DFT results

formula, case, functional, remark, shortest Ru–Ru bond length [angstrom], upper end of the Ru–Ru bond-length range [angstrom], smallest r(Ru–C) to the adsorbed species [angstrom], distance from Ru to its farthest bonded C neighbour in the adsorbate [angstrom], Ru–Ni(ads) bond length [angstrom]
bare Ru(0001), "surface Ru atom (bonded to 9 Ru, and to 2 C and Ni of the adsorbate; 0.1 Å above the adsorbate-free surface's top heavy atom) beside intact adsorbed NiCp2, coverage 0.99 per nm²", r²SCAN+rVV10, "partly dissociated, with a bond stretched by over 18%", 2.63, 2.86, 2.33, 2.35, 2.68